First-principles data

crystal, space group, method, remark, result
tetragonal Ca₂MgF₆, "I4/mmm, #139", OFR2, -, directional harmonic mean hole mass ⟨1/mh*⟩⁻¹ 2.799 mₑ
rhombohedral CaMg₂WO₆, "R3, #146", r2SCAN+D3(BJ), doubtful, directional harmonic mean hole mass ⟨1/mh*⟩⁻¹ 2.927 mₑ
monoclinic HgN₂, "C2/m, #12", PBEsol, -, directional harmonic mean hole mass ⟨1/mh*⟩⁻¹ 0.493 mₑ
Ba2Ta2O7, C2/m, mTASK, doubtful, directional harmonic mean hole mass ⟨1/mh*⟩⁻¹ 2.011 mₑ
Ca4Sn2SeO7, Pm, PBEsol, doubtful, directional harmonic mean hole mass ⟨1/mh*⟩⁻¹ 0.359 mₑ
monoclinic Sr₂LaNbO₆, "C2/m, #12", HSE06, -, directional harmonic mean hole mass ⟨1/mh*⟩⁻¹ 2.828 mₑ; GH 49.39 GPa; VRH-averaged elastic modulus E 131.9 GPa; maximum zone-centre vibrational frequency of the computational cell 773.9 1/cm; Poisson's ratio (Voigt–Reuss–Hill average) 0.335; longitudinal sound velocity vl (polycrystalline) 5.997 km/s
orthorhombic AuCrO₂, "Cmcm, #63", PBEsol+U, -, directional harmonic mean hole mass ⟨1/mh*⟩⁻¹ 0.524 mₑ; maximum spin magnetic moment on a single atom 2.980 Bohr magnetons
monoclinic Rb₂TeS₂F₄, "C2/m, #12", PBEsol, doubtful, directional harmonic mean hole mass ⟨1/mh*⟩⁻¹ 2.410 mₑ
orthorhombic K₂TlCl₃, "Immm, #71", PBEsol, doubtful, directional harmonic mean hole mass ⟨1/mh*⟩⁻¹ 0.918 mₑ
tetragonal NaCaP, "P4/nmm, #129", AK13, doubtful, directional harmonic mean hole mass ⟨1/mh*⟩⁻¹ 2.362 mₑ
MgHg3S4, I-42m, PBEsol, -, directional harmonic mean hole mass ⟨1/mh*⟩⁻¹ 0.156 mₑ; GH 16.08 GPa; VRH-averaged elastic modulus E 44.25 GPa; elastic stiffness constant C11 70.80 GPa; elastic stiffness constant C12 53.60 GPa
cubic TaPtTl, "F-43m, #216", MS2, -, directional harmonic mean hole mass ⟨1/mh*⟩⁻¹ 0.570 mₑ
orthorhombic CsMgAgS₂, "Cmme, #67", AM05, doubtful, directional harmonic mean hole mass ⟨1/mh*⟩⁻¹ 0.637 mₑ
tetragonal LaYV₂O₈, "I-4m2, #119", PBEsol, doubtful, directional harmonic mean hole mass ⟨1/mh*⟩⁻¹ 1.509 mₑ
rhombohedral silver hexafluoroantimonate, "R-3, #148", HSE06, doubtful, directional harmonic mean hole mass ⟨1/mh*⟩⁻¹ 3.777 mₑ
LiYRhBi, F-43m, TM, -, directional harmonic mean hole mass ⟨1/mh*⟩⁻¹ 0.258 mₑ
orthorhombic MgZnSiO₄, "Cmc2₁, #36", PBEsol, -, directional harmonic mean hole mass ⟨1/mh*⟩⁻¹ 1.389 mₑ; maximum zone-centre vibrational frequency of the computational cell 827.4 1/cm
monoclinic Ba₄RhAsBr₂, "P2/m, #10", r2SCAN+D3(BJ), doubtful, directional harmonic mean hole mass ⟨1/mh*⟩⁻¹ 1.328 mₑ
trigonal Zn₈S₃SeTe₄, "P3m1, #156", PBEsol, doubtful: the gap is so narrow that the bands may be inverted, directional harmonic mean hole mass ⟨1/mh*⟩⁻¹ 0.218 mₑ
triclinic MgP₄O₈, "P-1, #2", PBEsol+D3(BJ), doubtful, directional harmonic mean hole mass ⟨1/mh*⟩⁻¹ 1.868 mₑ
Pb4ZnS3Se2, I4mm, PBEsol, doubtful: the gap is so narrow that the bands may be inverted, directional harmonic mean hole mass ⟨1/mh*⟩⁻¹ 0.735 mₑ
LiCdAlS3, Cm, r2SCAN+SOC, -, directional harmonic mean hole mass ⟨1/mh*⟩⁻¹ 1.170 mₑ
monoclinic Pb₆S₅Te, "C2/m, #12", AM05, doubtful, directional harmonic mean hole mass ⟨1/mh*⟩⁻¹ 0.122 mₑ
MoSnS2Te2, C2, PBEsol, doubtful: it relaxed to a cell whose proportions differ from the given one's by over 8%, directional harmonic mean hole mass ⟨1/mh*⟩⁻¹ 0.277 mₑ